Simulation summary

## AgCu8 (space group I4/mmm)
PET-OMAD-S (machine-learned potential) results
elastic tensor component C44: 81.02 GPa
Poisson's ratio (Voigt–Reuss–Hill average): 0.354
longitudinal wave velocity of the polycrystalline aggregate: 4.706 km/s
v_t (polycrystal): 2.239 km/s
Debye temperature from elastic wave velocities: 327.9 K

## GaLaSe2 (space group R-3m)
PET-OMat-S (machine-learned potential) results
elastic tensor component C44: 25.08 GPa
Poisson's ratio (Voigt–Reuss–Hill average): 0.241
longitudinal wave velocity of the polycrystalline aggregate: 3.471 km/s
v_t (polycrystal): 2.027 km/s
Debye temperature from elastic wave velocities: 215.6 K

## Ta2Ti2GeSi (space group P4mm)
MACE-MPA-0 (machine-learned potential) results
elastic tensor component C44: 92.06 GPa
Poisson's ratio (Voigt–Reuss–Hill average): 0.282

## Cd4SSe2Te (space group I-42m)
Stillinger-Weber (force field) results
elastic tensor component C44: 34.06 GPa
Poisson's ratio (Voigt–Reuss–Hill average): 0.261
longitudinal wave velocity of the polycrystalline aggregate: 4.046 km/s
v_t (polycrystal): 2.300 km/s
Debye temperature from elastic wave velocities: 249.5 K